When the reactant complex of the gas-phase ligand exchange MoO2F2 + Al(N(CH3)2)3 → MoO2(N(CH3)2)F + Al(N(CH3)2)2F (singlet) is calculated with r2SCAN-D4//ωB97X-D3(BJ) (remark: not checked against measurements), the ΔH(298 K) relative to separated reactants is -163.4 kJ mol⁻¹.

When interstitial La at the perfect screw dislocation in Si (Fd-3m) (Burgers vector 1/2⟨110⟩, line along ⟨110⟩, core structure: glide set, reconstructed with a double period, one defect per 15.4 Å of line) is calculated with HSE06 on r2SCAN geometries (remark: the same calculation in r2SCAN missed its lab check; the clean core has a lower form, which was corrected for), the binding energy to the dislocation (positive = attractive) at a Fermi level 0.22 eV above the VBM is 3.41 eV and the binding energy to the dislocation (positive = attractive) at a Fermi level 0.95 eV above the VBM is 3.37 eV.